First-principles data

[r2SCAN] CrCaSe4 (I4_1/amd) (remark: doubtful: it includes the strain energy of another functional's geometry): E_f = -0.72 eV per atom
[PET-OMat-S (machine-learned potential)] ZrVC2 (P-6m2): G_Hill = 63.15 GPa, Young's modulus (Voigt–Reuss–Hill average) = 170.5 GPa, c11 = 246.3 GPa, c12 = 214.5 GPa, c13 = 84.98 GPa, c33 = 452.3 GPa
[PBEsol] fcc Ca: mean density of states in a window of roughly ±0.2 eV centred on EF = 1.286 states/eV per atom, average vF = 3.621 10⁵ m/s, Drude plasma energy ħω_p averaged over directions = 4.071 eV, direction-averaged ρλ = 12.00 10⁻¹⁶ Ω m²
[revPBE+D3(BJ)] tetragonal AuCsBr3 perovskite: conduction-band effective mass = 0.14 mₑ